Calculated properties

We ran r²SCAN on the (110) surface of L12 TiCo3 (space group Pm-3m) (ending in TiCo over 2 Co) and found that its work function is 3.72 eV.